At the GGA-PBEsol level, Al2Au2Th (space group No. 67) shows a DOS within ~0.4 eV of E_F of 0.420 states/eV per atom.
At the HSE06@PBE level, an ultrathin sheet of GaIn5Te4Se2 shows an ionisation energy of 5.85 eV.
According to GGA-PBEsol, a (10-10) surface slab of MgO (about 12 Å thick) has an ionisation energy of 5.28 eV.
When ZrO2 (phase not stated) is measured, the electron affinity is 2.07 eV. According to HSE06@PBE, the t-ZrO2 (100) surface (10.8 Å film) has an electron affinity of 1.61 eV.
According to rev-vdW-DF2, an ultrathin sheet of TiNiCl6 (space group No. 146) (2 layers) has a cleavage energy of 0.23 J/m^2.
According to GGA-PBEsol, Al4NiCoRh2 (space group No. 123) has a unit-cell parameter a of 5.827 Å, a unit-cell edge length c of 2.928 Å, a mass density of 7.205 g/cc, a mean nearest-neighbor separation of 2.520 Å and a mean separation ⟨d⟩ between aluminum and its 8 closest neighbors of 2.527 Å.
At the GGA-PBE level, a neutral oxygen vacancy (VO) (9-fold site) in CeSrO3 (space group No. 156) (45-atom cell) shows a mean outward displacement of first-shell atoms from the defect site of -0.148 Å and a greatest distance moved by any host atom of 0.769 Å.
According to GGA-PBE, the ordered Cd0.2Zn0.8Se (100) surface (space group No. 119) (4.0 Å film) has an ionisation energy of 5.68 eV.
According to r²SCAN, the AuAg (101) surface (space group No. 123) (14.1 Å film) has a vacuum work function of 4.73 eV.
At the PBE+D3(BJ) level, Mo substituting for W (site 3 of 3) in NbW3Se8 (space group Pmm2) (1 in 6) shows a unit-cell parameter a of 3.315 Å, a lattice parameter b of 12.62 Å, a unit-cell edge length c of 5.743 Å, a mean dopant–neighbour distance over the 6 closest atoms of 2.537 Å and a ΔV/V (per-atom volumes) of -0.085 %.
At the HSE level, the ordered Ga0.5Al0.5P0.5Sb0.5 (11-20) surface (space group No. 156) (8.3 Å film) shows a calculated E_g (direct) of 1.869 eV.
According to MACE-MPA-0+D3(BJ) (machine-learned potential), an ultrathin sheet of ZnSn3O4 (space group No. 38) (2 layers) has a cleavage energy of 0.50 J/m^2.